First-principles data

PdNi (P4mm, no. 99); LDA (remark: doubtful: the average over energy may be far from the value at the Fermi level itself, and can even change the other way); spin polarization P close to the Fermi level: -54.26 %
Co3Mn (Pmmm, no. 47), (110) slab, 6.1 Å film; PBE; spin polarization P close to the Fermi level: -37.59 %; maximum atom-resolved spin moment: 3.635 μB
MnFe (Pm-3m); PBE; spin polarization P close to the Fermi level: 51.57 %; maximum atom-resolved spin moment: 1.559 μB
L10 FeNi, (110) slab, 8.7 Å film; WC (remark: doubtful); spin polarization P close to the Fermi level: -49.76 %
FePt, (110) film, about 11 Å thick ({100} on the underlying cubic axes); PBEsol (remark: doubtful); spin polarization P close to the Fermi level: -41.06 %
CuCo3 (Pm-3m, no. 221), (111) slab, 6.1 Å film; PW91 (remark: doubtful); spin polarization P close to the Fermi level: -79.97 %
TiVFe2 (P4/mmm), (110) surface, 4.1 Å film; PBEsol (remark: doubtful); spin polarization P close to the Fermi level: -18.74 %; maximum atom-resolved spin moment: 0.593 μB
B2 CoFe (Pm-3m), Cr substituting for Fe, 1 in 16; PBE; spin polarization P close to the Fermi level: -35.85 %; net spin magnetic moment per cell: 72.46 μB; maximum atom-resolved spin moment: 2.839 μB
FeRuSr2O6 (Fm-3m, no. 225); PBE (remark: not the ground state); spin polarization P close to the Fermi level: 32.89 %; maximum atom-resolved spin moment: 3.444 μB
NiCo2Fe (P4/mmm, no. 123); PBEsol (remark: doubtful); spin polarization P close to the Fermi level: -42.04 %
2H-barium cobaltate, substitutional strontium impurity at the barium site, 25% Sr; r2SCAN; spin polarization P close to the Fermi level: -93.74 %; net spin magnetic moment per cell: 4 μB; maximum atom-resolved spin moment: 0.805 μB
MnGaGe (P4/nmm), (100) surface, 3.9 Å film; PBE (remark: doubtful); spin polarization P close to the Fermi level: -31.94 %